## the reaction BHOC(CH3)(CHC(CH3)(O))* → acac* + BH* on Rh(211), acac: acetylacetonate
RPBE//rev-vdW-DF2 results
remark: a bond is so stretched that an adsorbate may be little more than its pieces; further bonds break past the saddle
forward barrier Ea,fwd, referenced to the adsorbed reactant: 0.58 eV

## the reaction AlH2(Me-amd)* → AlH(Me-amd)* + H* on Ru(0001), Me-amd: N,N'-dimethylacetamidinate
rev-vdW-DF2 results
remark: this method missed its lab check
forward barrier Ea,fwd, referenced to the adsorbed reactant: 0.03 eV
ETS − E(gas-phase reactant): -3.57 eV

## the reaction MoO2Br2* → MoOBr2* + O* on Mo(110) precovered with 10.7 H per nm², 1.12 nm² cell
rev-vdW-DF2 results
remark: this method missed its lab check on clean surfaces' barriers; it may split as it lands; the layer rearranges into a higher form than its reference, and a lower one may exist
forward barrier Ea,fwd, referenced to the adsorbed reactant: 0.46 eV